DFT results

Q: What does r2SCAN give for a (001)-oriented TiMgCs2Si2 surface [P-4m2]?
A: The ionization energy is 0.79 eV.

Task: estimate the r2SCAN result for a (110)-oriented InBiO3 surface [Pna21].
Answer: ionization energy 5.64 eV

Q: What does r²SCAN+rVV10 give for a (110)-oriented SnMgCs2Te4 surface [I-42m]?
A: The ionization energy is 3.34 eV.

Task: estimate the r²SCAN+rVV10 result for a (010)-oriented Al4InN5 surface [Cmc21].
Answer: ionization energy 5.54 eV